a 6-atom Au cluster on α-cristobalite SiO2(101) with 2.4 OSiMe3 and 2.4 OH per nm² (lowest form found, unreacted with the surface) was studied in DFT (PBEsol) (remark: the same calculation in r2SCAN+rVV10 missed its lab check; may include a change of the surface itself; an atom lies within the surface), where its formation energy per metal atom (reference: bulk metal) equals 1.39 eV, its Eb = (E_slab + n E_atom − E_cluster/slab)/n equals 2.35 eV, its E_4 + E_2 − EN (adsorbed clusters, N the total number of atoms) equals 1.37 eV and its E_3 + E_3 − EN (adsorbed clusters, N the total number of atoms) equals 3.15 eV.
An O atom (bonded to 1 Ga and 2 Zn; 3.85 Å from the defect) at an O vacancy holding two H (charge 0; as two H on metals; the missing O was bonded to 1 Ga and 3 Zn; nearest metals Ga at 1.7 Å, Zn at 2.2 Å, Zn at 2.4 Å, Zn at 2.5 Å and Zn at 3.3 Å) in a-Ga-Zn-O (cation ratio Ga:Zn = 1:2) was studied in DFT (r2SCAN) (remark: not checked against measurements; a learned potential made the glass; includes a lasting rearrangement of the glass; with the core hole its sign may differ), where its initial-state O 1s binding energy relative to the average for oxygen in the defect-free film equals 0.20 eV and its ΔEB(O 1s, initial state) with respect to the same site in the defect-free cell equals 0.05 eV.
Within harmonic transition-state theory on RPBE//rev-vdW-DF2, the reaction MoCp2* + H* → Mo(Cp)* + CpH* on Mo/N-terminated β-Mo2N(001) (remark: a lower path, on which other bonds change too, may exist; only an estimate, as no saddle converged) is found to have a log10(k_rev/s⁻¹) at 300 °C, per site at unit coverages of -9.7.
A silicon dopant on a zirconium site adjacent to a silicon dopant on a zirconium site (Si_Zr–Si_Zr) in baddeleyite (ZrO2) (charge -1, spin 1/2, about C1 symmetry, nucleus: Zr with 7 O at 2.02 to 2.29 Å, 3.26 Å from the atom with the most spin) was studied in DD-PBE0 on HSE06 geometries (remark: hardly checked against measurements for such a metal; this charge is never the stable one; much of the isotropic part may be the PAW potential's error; the isotropic part is numerically unsure by about 3 MHz; the orbital term is left out, and may be large; the isotropic part lacks core polarization), where its ⁹¹Zr isotropic hyperfine coupling constant equals 21.9 MHz.
Within ωB97M-V//ωB97X-D3(BJ), the gas-phase conversion of WHCl5 to WH2Cl4 via protonolysis by H2 with release of HCl is found to have an Eckart transmission coefficient for the highest-energy transition state at 100 °C of 1.6, an Eckart transmission coefficient for the highest-energy transition state at 200 °C of 1.3, an Eckart transmission coefficient for the highest-energy transition state at 300 °C of 1.2 and an Eckart transmission coefficient for the highest-energy transition state at 400 °C of 1.1.
Within hybrid DFT (HSE06), a nitrogen dopant on an oxygen site adjacent to an oxygen-site vacancy (N_O–V_O) in bixbyite Y2O3 (charge +2, spin 1/2, about C1 symmetry, nucleus: Y with 5 O at 2.22 to 2.34 Å and 1 N at 2.39 Å, 2.39 Å from the atom with the most spin) (remark: the isotropic part lacks core polarization) is found to have an isotropic HFCC of ⁸⁹Y of 4.91 MHz and a ⁸⁹Y dipolar hyperfine coupling constant T (A∥ = A_iso + 2T) of -0.65 MHz.
the aqueous cleavage of the Ti-O bond of Ti(OH)F2-OTi(OH)3 (a cluster model of TiO2) by OH⁻ (3 further explicit waters, etchant at 1 mol/L, hydrolysis) was studied in PBE0-D3(BJ)/SMD//B3LYP-D4 (remark: this method missed its lab check; the change with temperature is unreliable; the metal has fewer neighbors than in many solids, so may react far more easily than its film; the metal may hold too few waters; ωB97M-V's barriers on metals are below measured ones; forms with a further bridge, which can be much lower, were left out), where its decadic logarithm of the Eyring–Polanyi rate per bond in s⁻¹ at 80 °C with etchant at 1 mol dm⁻³ equals 6.0.
zinc blende AlN co-doped with 4.17% Ga and 4.17% Lu on the cation sites (fully relaxed, single Al44Ga2Lu2N48 SQS) was studied in r²SCAN+rVV10, where its N effective coordination number equals 3.9 and its average length of bonds to N equals 1.901 Å.
An In atom (with a share of the trapped electrons; neighbours O at 2.11, 2.12 and 2.14 Å; H at 2.25 Å; nearest metal In at 2.87 Å; 1.47 Å from the defect) at an O vacancy with one H 2.3 Å away (charge -1; as H on metal; the missing O was bonded to 3 In; the metals nearest to the vacant site are In at 1.5 Å, In at 1.9 Å, In at 2.3 Å, In at 3.1 Å and In at 3.5 Å) in amorphous indium gallium zinc oxide with an atomic ratio of In:Ga:Zn = 10:1:1 was studied in DFT (r2SCAN) (remark: not checked against measurements; a learned potential made the glass; it may ionize in a larger cell; metals trap two of the electrons, and in HSE06 such forms are almost never as stable as charge +1; without the cell's charged background, about 0.2 eV higher per unit of positive charge; with the core hole its sign may differ), where its initial-state In 1s binding energy relative to the average for indium in the defect-free film equals 0.29 eV and its ΔEB(In 1s, initial state) with respect to the same site in the defect-free cell equals 0.18 eV.
Within r²SCAN+rVV10, the α-PbO2-type polymorph of TiO2 with 1 Bi-for-Ti and 1 F-for-O substitutions in 16 f.u. (lowest in energy of the arrangements tried, cell shape and volume relaxed, space group P1) (remark: not checked against measurements; the α-PbO2-type cell's phonons weren't tested) is found to have a shortest unit-cell edge of 4.598 Å, a second-longest lattice constant of 4.952 Å, a length of the longest cell axis of 5.539 Å, a V/f.u. of 31.52 Å^3 and a maximum ionic displacement relative to the ideal sites of 0.45 Å.
Within HSE06//r²SCAN+rVV10, the reaction HF(g) → HF(surface, split or whole) on (10-10) face of β-Si3N4 (4.5 NH2 + 4.5 NH per nm²) after adsorption of 3.0 HF per nm² (cell area 1.32 nm²) (remark: not checked against measurements) is found to have a cumulative average reaction energy up to this coverage, starting from zero of -1.36 eV and an avg. reaction energy, initial coverage 1.5 nm⁻², final coverage as stated of -1.32 eV.
a substrate-free Hf0.5Zr0.5O2 film 6 cation layers thick, cut parallel to the (001) plane of the antipolar Pbca crystal (hkl for a, b, c = 10.0, 5.2, 5.1 Å, Hf and Zr on alternating planes, no adsorbates, 2 Y_Hf and 1 V_O in each 53 Å² surface cell, dopants in cation layer 1) was studied in r²SCAN+rVV10 (remark: not checked against measurements; includes a lasting rearrangement of the host; the k-mesh can miss a band edge), where its ionisation potential of the dopant-side surface equals 6.85 eV, its E_vac − E_VBM at the far surface equals 6.96 eV, its E_vac − E_CBM at the surface near the dopants equals 2.99 eV, its E_vac − E_CBM at the far surface equals 3.10 eV and its calculated bandgap energy (counting any surface states) equals 3.87 eV.
Within hybrid DFT (HSE06), an aluminum dopant on a silicon site adjacent to an oxygen-site vacancy (Al_Si–V_O) in zircon (ZrSiO4) (charge 0, spin 1/2, about Cs symmetry, nucleus: Zr with 7 O at 2.07 to 2.25 Å, 3.69 Å from the atom with the most spin) (remark: the isotropic part lacks core polarization) is found to have an anisotropic component (A∥ − A_iso)/2 of the ⁹¹Zr hyperfine tensor of -9.74 MHz.
Within LAK on r²SCAN geometries, an O atom (bonded to 2 In and 2 Zn at 2.01 to 2.28 Å) in a-In-Zn-O (cation ratio In:Zn = 1:1) (melt-quench model no. 6, without defects) (remark: such values missed their lab check; a learned potential made the glass) is found to have a C_Q(¹⁷O) of 1.51 MHz.
the aqueous cleavage of the In-Sb bond of In(OH)2(H2O)-SbH2 (a cluster model of InSb) by acid hydrolysis with H3O⁺ (3 further explicit waters, etchant at 1 mol/L, hydrolysis) was studied in ωB97M-V/SMD//B3LYP-D4 (remark: this method missed its lab check; includes the metal's uptake of water; the metal may hold too few waters), where its ΔE_elec of the reactant complex vs. separated reactants equals -109.0 kJ mol⁻¹, its electronic energy of the intermediate relative to the separated reactants (with the bond whole and no new group other than water on the metal) equals -37.6 kJ/mol, its second-step (In–Sb bond scission) transition-state electronic energy relative to the reactants at infinite separation equals -25.1 kJ mol⁻¹ and its electronic energy of the post-reactive complex measured from the reactants at infinite separation equals -42.6 kJ mol⁻¹.
Within r²SCAN+rVV10, SiH2(NEt2)2 adsorbed on bare bixbyite In2O3(111) (undissociated, 0.56 molecules/nm²) (remark: at best metastable, as a reacted form is lower in r2SCAN+rVV10) is found to have a deformation energy of the surface of 1.08 eV, a deformation energy of the adsorbate of 3.70 eV, an interaction energy between the distorted adsorbate and distorted surface of -6.96 eV and an E_ads,nl (nonlocal dispersion part of the adsorption energy) of -0.95 eV.